| Formula | System | Method | Remark | Bond dissociation energy at 0 K [eV] |
|---|---|---|---|---|
| the gas-phase dissociation SnMeBr2 → SnBr2 + CH3 | - | PBE0-D3(BJ)//ωB97X-D3(BJ) | not checked against measurements | 1.03 |
| gas-phase dissociation Mo(O)Et → MoO + C2H5 | - | ωB97M-V//ωB97X-D3(BJ) | not checked against measurements | 2.70 |
| dissociation of gaseous Fe(O2CH) into Fe and O2CH | - | CCSD(T)//ωB97X-D3(BJ) | not checked against measurements; a ground state's spin is unsure | 3.94 |
| gas-phase dissociation Ir(Me-amd)(cod) → Ir(Me-amd) + cod | Me-amd: N,N'-dimethylacetamidinato, cod: 1,5-cyclooctadiene | PBE0-D3(BJ)//ωB97X-D3(BJ) | not checked against measurements | 5.10 |
| gas-phase dissociation Mo(EtCp)(NO) → Mo(NO) + EtCp | - | ωB97M-V//ωB97X-D3(BJ) | not checked against measurements; a ground state's spin is unsure; spin-contaminated | 3.64 |
| removal of OH from gaseous CoO(OH) to leave CoO | - | ωB97M-V//ωB97X-D3(BJ) | not checked against measurements | 3.81 |
| gas-phase dissociation Ta(NtBu)(NMe2)2 → Ta(NMe2)2 + NtBu | - | r2SCAN-D4//ωB97X-D3(BJ) | not checked against measurements | 6.00 |
| the gas-phase dissociation MoOCl(OEt) → MoOCl + OEt | - | r2SCAN-D4//ωB97X-D3(BJ) | not checked against measurements; a structure keeps a stray imaginary mode | 4.01 |
| gas-phase dissociation SiMe2(SH) → SiMe2 + SH | - | r2SCAN-D4//ωB97X-D3(BJ) | not checked against measurements | 3.13 |
| gas-phase dissociation ZnCl(OEt) → Zn(OEt) + Cl | - | ωB97M-V//ωB97X-D3(BJ) | not checked against measurements | 4.51 |
| gas-phase dissociation AlMe2(O2CH) → AlMe2 + O2CH | - | ωB97M-V//ωB97X-D3(BJ) | not checked against measurements | 6.15 |
| the gas-phase dissociation CuCp(CO) → CuCp + CO | - | ωB97M-V//ωB97X-D3(BJ) | not checked against measurements; far from the other functionals | 1.76 |
| gas-phase dissociation SiH2(OiPr) → SiH(OiPr) + H | - | PBE0-D3(BJ)//ωB97X-D3(BJ) | not checked against measurements | 2.38 |
| gas-phase dissociation SiCpH2 → SiH2 + Cp | - | ωB97M-V//ωB97X-D3(BJ) | not checked against measurements | 1.89 |
| dissociation of gaseous Au(NH3) into Au and NH3 | - | PBE0-D3(BJ)//ωB97X-D3(BJ) | not checked against measurements | 0.54 |
| gas-phase dissociation MgH(NEtMe) → Mg(NEtMe) + H | - | r2SCAN-D4//ωB97X-D3(BJ) | not checked against measurements | 2.85 |